{"compound": "Ag2HgGeO4", "space_group": "Fmm2", "method": "r2SCAN meta-GGA", "density [g/cm³]": 7.55, "energy above competing phases [meV/atom]": 72, "cohesive energy [eV/atom]": 3.46}
{"compound": "BaIn2Sb4(001) surface", "space_group": "Pnma, orthorhombic", "method": "r2SCAN+rVV10", "ionization potential [eV]": 3.4}
{"compound": "MgNb2Ru3", "space_group": "P4/mmm, tetragonal", "method": "r2SCAN meta-GGA", "formation energy [eV/atom]": -0.4}
{"compound": "Cd2SnSiP4", "space_group": "I-4", "system": "As on Sn's site", "method": "the study of a defect (r2SCAN, along one configuration coordinate)", "width of the defect's emission band at half its height, at 300 K [eV]": 0.26, "defect's Huang-Rhys factor": 5.5}
{"compound": "HgZn4Se4S", "space_group": "Imm2, orthorhombic", "method": "a fit to the RPA's screening (on r2SCAN's bands)", "inverse range of the screening [Å⁻¹]": 1.21}
{"compound": "CuNi9O10", "space_group": "P-1", "system": "neutral O vacancy, O-rich", "method": "r2SCAN meta-GGA", "formation energy [eV]": 3.6}
{"compound": "AgMg2InTe4", "space_group": "I-42m, tetragonal", "system": "neutral missing Ag atom, Ag-rich", "method": "r2SCAN+rVV10", "formation energy [eV]": 1.1}
{"compound": "Ba2HfTiO6", "space_group": "P4mm, tetragonal", "method": "r2SCAN meta-GGA", "density [g/cm³]": 7.19, "energy above competing phases [meV/atom]": 2, "cohesive energy [eV/atom]": 6.75}
{"compound": "SrMg2Bi2", "space_group": "P-3m1, trigonal", "method": "r2SCANh", "calculated band gap [eV]": 1.4}
{"compound": "RbTl3(IO3)6(001) surface", "space_group": "P-1, triclinic", "method": "r2SCAN meta-GGA", "ionization potential [eV]": 6.4}
{"compound": "8H-SiC", "system": "Si-site Cr", "method": "r2SCAN, against HSE06's band edges", "defect's donor level, below the conduction-band bottom [eV]": 2.14, "defect's deepest level, from the nearer band edge [eV]": 0.52, "peak of the defect's emission [eV]": 1.82, "defect's classical barrier to capture [eV]": 2.63}
{"compound": "PdTl2(332) surface", "space_group": "I4/mcm, tetragonal", "method": "r2SCAN meta-GGA", "surface energy [J/m2]": 0.5}
{"compound": "Cu2GeSeS2", "space_group": "Cc, monoclinic", "method": "HSE06 hybrid DFT", "calculated least direct gap [eV]": 1.09}
{"compound": "Sc2GeTe4", "space_group": "C2/m, monoclinic", "method": "r2SCAN meta-GGA", "formation energy [eV/atom]": -1.0}
{"compound": "ilmenite CdTiO3", "space_group": "R-3, rhombohedral", "method": "TASK", "calculated excess of the least direct gap over the band gap in TASK [eV]": 0.06}
{"compound": "orthorhombic CaHfO3", "space_group": "Pnma", "method": "the study of doping limits (r2SCAN, against HSE06's band edges)", "n-type doping limit below the conduction-band bottom [eV]": 0.51, "p-type doping limit above the valence-band top [eV]": 1.47, "lower doping limit [eV]": 0.51}
{"compound": "Sc8ZrN6", "space_group": "R-3, rhombohedral", "method": "r2SCAN+rVV10, for its lowest face", "surface energy [J/m²]": 1.58, "work function [eV]": 2.64}
{"compound": "Ge5Te6", "space_group": "C2, monoclinic", "method": "r2SCAN meta-GGA", "magnetic moment [μB/atom]": 0.0}
{"compound": "TiGeO4", "space_group": "Cmmm", "system": "(100) surface", "method": "r2SCAN meta-GGA", "semilocal electron affinity [eV]": 6.08, "semilocal ionisation energy [eV]": 7.79}
{"compound": "TlCaBr3", "space_group": "Cmcm, orthorhombic", "method": "HSE06 hybrid DFT", "calculated least direct gap [eV]": 4.69}
{"compound": "ordered Mg0.25Cd0.75Te(100) surface", "space_group": "P-43m, cubic", "method": "the study of adsorption in HSE06+D4 (starting from r2SCAN+rVV10's structures)", "adsorption energy of CO by HSE06+D4 [eV]": -0.21}
{"compound": "PtGa15Ge4Sb8Te4", "space_group": "Cm", "system": "(110) surface", "method": "r2SCAN+rVV10", "surface energy [J/m2]": 0.8}
{"compound": "PdAg7(111) surface", "space_group": "Fm-3m, cubic", "method": "r2SCAN+rVV10", "surface energy [J/m2]": 1.3}
{"compound": "CaNiSi2O6 clinopyroxene", "method": "r2SCANh", "calculated least direct gap [eV]": 5.32, "density [g/cm³]": 3.84, "energy above competing phases [meV/atom]": -14}